DFT results

According to MACE-MPA-0 (machine-learned potential), RuTiSr₂O₆ (P4/mmm) has an atomic volume of 12 Å^3/atom.
According to GGA-PBE, PrCo9Ge2 (I41/amd) has a length of lattice vector a of 9.855 angstrom and a c-axis length of 6.417 angstrom.
According to GGA-PBE, AlZr₃HfInN₂ (P3m1) has an electronic density of states at the Fermi level N(EF) of 0.366 states/eV per atom.
At the rev-vdW-DF2 level, GeYSb₃Te₇ (P3m1) shows a formation enthalpy of -0.4 eV per atom.